Simulation summary

r2SCAN+rVV10 gives TaCo3Si5 (I-4m2) a density of states N(E) averaged over approximately E_F ± 0.2 eV of 0.284 states/eV per atom.